DFT results

crystal & space group & system & measured & theory & remark & result \\
\hline
hexagonal SiC & P63/mmc & - & SiC (hexagonal, P63mc): density 3.21 g/cm³ (293 K) & PBE & - & density 3.901 g/cm³; mean distance to the nearest neighbour 2.044 Å; lattice constant a 2.877 Å; lattice constant c 4.762 Å; shortest distance from Si to another atom 2.044 Å \\
β-HGaO2 & Pmn21 & - & HGaO2 (orthorhombic, Pnma): density 5.23 g/cm³ (298 K) & r2SCAN & - & density 5.405 g/cm³; mean distance to the nearest neighbour 1.380 Å; lattice constant a 2.966 Å; lattice constant b 4.338 Å; lattice constant c 4.906 Å; mean distance from the Ga site to its 6 nearest neighbours 2.005 Å \\
monoclinic PbSi2S & Cm & at a pressure of 3 GPa & - & rev-vdW-DF2 & - & density 5.830 g/cm³; mean distance to the nearest neighbour 2.406 Å; shortest distance from Si to its first shell of neighbours 2.170 Å; longest distance from Si to its first shell of neighbours 3.230 Å; change in volume -14.92 % \\
cubic Ir3Ge7 & Im-3m & under uniaxial strain of -1% in the [001] direction & - & r2SCAN & - & density 10.97 g/cm³; mean distance to the nearest neighbour 2.534 Å; shortest distance from Ge to its first shell of neighbours 2.489 Å; longest distance from Ge to its first shell of neighbours 2.590 Å; mean transverse strain 0.256 % \\
tetragonal Sr2ZrHfO6 & P4mm & - & - & PBEsol & - & density 6.426 g/cm³; mean distance to the nearest neighbour 2.170 Å; lattice constant a 4.106 Å; lattice constant c 8.292 Å; shortest distance from Zr to another atom 2.028 Å \\
MgAl2O4 spinel & Fd-3m & (001) in-plane biaxial strain of -0.5% & unstrained MgAl2O4 (spinel, Fd-3m): density 3.55 g/cm³ (specific gravity of mineral) & PBEsol & - & density 3.564 g/cm³; mean distance to the nearest neighbour 1.921 Å; shortest distance from Al to its first shell of neighbours 1.918 Å; longest distance from Al to its first shell of neighbours 1.927 Å; strain normal to the (001) plane 0.572 % \\
tetragonal RbInH4 & I-4m2 & - & - & PBEsol & - & density 3.106 g/cm³; mean distance to the nearest neighbour 1.964 Å; lattice constant a 7.091 Å; lattice constant c 4.346 Å; mean distance from the In site to its 4 nearest neighbours 1.770 Å \\
Ni4TiPbO8 & F-43m & - & - & PBEsol & not the ground state & density 6.764 g/cm³; mean distance to the nearest neighbour 1.946 Å; lattice constant a 8.466 Å; mean distance from the Pb site to its 4 nearest neighbours 2.106 Å \\
orthorhombic In3P2Sb & Imm2 & - & - & PBE & - & density 4.963 g/cm³; mean distance to the nearest neighbour 2.625 Å; lattice constant a 4.366 Å; lattice constant b 13.11 Å; lattice constant c 6.177 Å; mean distance from the In site to its 4 nearest neighbours 2.679 Å \\
orthorhombic Hf2SnSiO8 & Imm2 & - & - & r2SCAN & - & density 7.874 g/cm³; mean distance to the nearest neighbour 1.911 Å; lattice constant a 6.568 Å; lattice constant b 6.574 Å; lattice constant c 12.34 Å \\
monoclinic Mg2SnSiAs4 & C2 & - & - & PBE & - & density 3.916 g/cm³; mean distance to the nearest neighbour 2.491 Å; lattice constant a 13.00 Å; lattice constant b 6.055 Å; lattice constant c 12.05 Å; β of the conventional cell 117.7 ° \\
monoclinic MnGeS2 & C2/m & - & - & PBE & - & density 4.276 g/cm³; mean distance to the nearest neighbour 2.616 Å; lattice constant a 6.474 Å; lattice constant b 3.735 Å; lattice constant c 6.535 Å; β of the conventional cell 109.5 ° \\
Fe7Co & Im-3m & -1% uniaxial strain along [110] & - & PBE & - & density 8.179 g/cm³; mean distance to the nearest neighbour 2.448 Å; shortest distance from Fe to its first shell of neighbours 2.448 Å; longest distance from Fe to its first shell of neighbours 2.466 Å; mean transverse strain 0.289 % \\
hexagonal RhPb & P63/mmc & - & - & PBE & - & density 12.11 g/cm³; mean distance to the nearest neighbour 2.782 Å; lattice constant a 4.104 Å; lattice constant c 5.829 Å; mean distance from the Pb site to its 6 nearest neighbours 2.782 Å \\
cubic LiAuPbAl & F-43m & - & - & PBEsol & - & density 9.131 g/cm³; mean distance to the nearest neighbour 2.958 Å; lattice constant a 6.831 Å; mean distance from the Pb site to its 8 nearest neighbours 2.958 Å \\
rhombohedral KBe2BO3Cl2 & R32 & - & - & PBE & - & density 2.048 g/cm³; mean distance to the nearest neighbour 1.792 Å; lattice constant a 4.485 Å; lattice constant c 26.09 Å; mean distance from the Cl site to its first shell of neighbours 2.104 Å \\
monoclinic Mn2Fe5NiB4 & Pm & - & - & LDA & - & density 8.207 g/cm³; mean distance to the nearest neighbour 2.071 Å; lattice constant a 4.967 Å; lattice constant b 4.018 Å; lattice constant c 4.979 Å; β of the conventional cell 90.70 ° \\
monoclinic SnO2 & C2/c & - & SnO2 (cassiterite, tetragonal, P42/mnm): density 6.992 g/cm³ (X-ray) & PBEsol & - & density 5.186 g/cm³; mean distance to the nearest neighbour 1.972 Å; lattice constant a 9.769 Å; lattice constant b 5.526 Å; lattice constant c 7.298 Å; β of the conventional cell 101.5 ° \\
rhombohedral ordered InP0.5As0.5 & R3m & - & - & PBE & - & density 4.973 g/cm³; mean distance to the nearest neighbour 2.607 Å; lattice constant a 4.294 Å; lattice constant c 21.05 Å; shortest distance from In to another atom 2.584 Å \\
hexagonal SnC7 & P-6m2 & - & - & PBE+D3(BJ) & - & density 3.410 g/cm³; mean distance to the nearest neighbour 1.677 Å; lattice constant a 2.905 Å; lattice constant c 13.52 Å; mean distance from the Sn site to its 3 nearest neighbours 1.677 Å \\
tetragonal LuAgTe2 & I4/mcm & - & LuAgTe2 (trigonal, CuScS2 type, P3m1): density 8.06 g/cm³ (X-ray) & PBEsol & - & density 9.502 g/cm³; mean distance to the nearest neighbour 3.116 Å; lattice constant a 7.040 Å; lattice constant c 7.589 Å; mean distance from the Ag site to its 14 nearest neighbours 3.336 Å \\
trigonal CdZnSSe & P3m1 & - & - & PBEsol & - & density 5.082 g/cm³; mean distance to the nearest neighbour 2.438 Å; lattice constant a 4.049 Å; lattice constant c 13.29 Å; mean distance from the Cd site to its 4 nearest neighbours 2.525 Å \\
monoclinic RhCuAl2 & P2/m & - & - & PBEsol & - & density 6.784 g/cm³; mean distance to the nearest neighbour 2.571 Å; lattice constant a 4.273 Å; lattice constant b 2.861 Å; lattice constant c 4.705 Å; β of the conventional cell 110.3 ° \\
rhombohedral KBS2 & R3m & - & - & PBE & - & density 2.320 g/cm³; mean distance to the nearest neighbour 2.133 Å; lattice constant a 3.486 Å; lattice constant c 23.27 Å; mean distance from the K site to its 4 nearest neighbours 2.930 Å \\